Within harmonic transition-state theory on r2SCAN+rVV10//rev-vdW-DF2, the reaction Ti(N(CH3)2)2(Cp)* → Ti(N(CH3)2)(Cp)* + N(CH3)2* on Al-terminated Al3Ti(110) (remark: the same calculation in rev-vdW-DF2 missed its lab check on barriers) is found to have a log10 of the backward rate constant in s⁻¹ (300 °C, per site at unit coverages) of 4.2.

Within harmonic transition-state theory on r2SCAN+rVV10//rev-vdW-DF2, the reaction between adsorbed Al(N(CH3)2)2 and adsorbed RuCl4 yielding Al(N(CH3)2)2Cl and RuCl3 adsorbates on aluminum-terminated RuAl(100) (remark: the same calculation in rev-vdW-DF2 missed its lab check on barriers; a bond is so stretched that an adsorbate may be little more than its pieces; close to its periodic image, so may depend on the cell's size) is found to have a log10 of the backward rate constant in s⁻¹ (300 °C, per site at unit coverages) of 4.5.

the reaction Al(C2H5)* + H* → Al* + C2H6* on Al-terminated θ-CuAl2(001) was studied in harmonic transition-state theory on RPBE//rev-vdW-DF2, where its log10 of the backward rate constant in s⁻¹ (300 °C, per site at unit coverages) equals -4.5.

Within harmonic transition-state theory on optB88-vdW//rev-vdW-DF2, the surface reaction SiBr(ads) → Br(ads) + Si(ads) on Mo(111) (remark: the same calculation in rev-vdW-DF2 missed its lab check on barriers; no saddle, as the path falls straight to the products; a reactant or product has no intact minimum) is found to have a log10 of the backward rate constant in s⁻¹ (300 °C, per site at unit coverages) of 1.6.

the reaction (Cp)* → cyclo[CCHCHCHCH]* + H* on Al/Ni-terminated NiAl(110) precovered with 12.8 Al per nm² (0.94 nm² cell) was studied in harmonic transition-state theory on r2SCAN+rVV10//rev-vdW-DF2 (remark: the same calculation in rev-vdW-DF2 missed its lab check on clean surfaces' barriers), where its log10 of the backward rate constant in s⁻¹ (300 °C, per site at unit coverages) equals 2.8.

Within harmonic transition-state theory on r2SCAN+rVV10//rev-vdW-DF2, ScI3* → ScI2* + I* on the Sc/Si-terminated ScSi(010) surface (lattice constants c < a < b) (remark: the same calculation in rev-vdW-DF2 missed its lab check on barriers; the program warned about an electronic state) is found to have a log10 of the backward rate constant in s⁻¹ (300 °C, per site at unit coverages) of 9.0.

the reaction IrF* → Ir* + F* on Ir(111) precovered with 16.5 Si per nm² (1.03 nm² cell) was studied in harmonic transition-state theory on optB88-vdW//rev-vdW-DF2 (remark: the same calculation in rev-vdW-DF2 missed its lab check on clean surfaces' barriers; the surface itself rearranges; the layer has a lower arrangement that the search missed; the barrier may be far too high, as the path may not begin at the reactant's lowest pose; counts from the reactant's rearranged layer; the top may be too high, as its layer is in a higher form than the reactant's; the layer is metastable), where its log10 of the backward rate constant in s⁻¹ (300 °C, per site at unit coverages) equals -6.5.

Within harmonic transition-state theory on r2SCAN+rVV10//rev-vdW-DF2, the reaction Ni(acac)2* → Ni(acac)* + acac* on Ni(111) (acac: acetylacetonate) (remark: the same calculation in rev-vdW-DF2 missed its lab check on barriers; close to its periodic image, so may depend on the cell's size; no saddle, and the path may rise further) is found to have a log10 of the backward rate constant in s⁻¹ (300 °C, per site at unit coverages) of 10.8 and a log10 of the reaction probability per collision from the gas (300 °C) of 0.0.

the reaction Al(acac)(CH3)* → Al(acac)* + CH3* on Al/Co-terminated CoAl(110) (acac: acetylacetonate) was studied in harmonic transition-state theory on RPBE//rev-vdW-DF2, where its log10 of the backward rate constant in s⁻¹ (300 °C, per site at unit coverages) equals 5.1.

Within harmonic transition-state theory on rev-vdW-DF2, SiI3OC(CH3)(CHC(CH3)(O))(ads) → acac(ads) + SiI3(ads) on NiSi(111) (Ni/Si-terminated) (acac: acetylacetonate) (remark: this method missed its lab check on barriers; only an estimate, as no saddle converged) is found to have a log10 of the backward rate constant in s⁻¹ (300 °C, per site at unit coverages) of -2.0 and a log10 of the reaction probability per collision from the gas (300 °C) of 0.0.

CN(ads) → C(ads) + N(ads) on CoSi(100) with Co/Si termination was studied in harmonic transition-state theory on r2SCAN+rVV10//rev-vdW-DF2 (remark: the same calculation in rev-vdW-DF2 missed its lab check on barriers; the surface itself rearranges; the energy of spin polarization is rev-vdW-DF2's; the slab's lower magnetic state isn't used), where its log10 of the backward rate constant in s⁻¹ (300 °C, per site at unit coverages) equals 1.9.

Within harmonic transition-state theory on r2SCAN+rVV10//rev-vdW-DF2, the dissociation step Mo(HF)(NH)(ad) → Mo(NH)(ad) + HF(ad) on β-Mo2N(001) with mixed Mo/N termination (remark: the same calculation in rev-vdW-DF2 missed its lab check on barriers; the program warned about an electronic state) is found to have a log10 of the backward rate constant in s⁻¹ (300 °C, per site at unit coverages) of 11.2.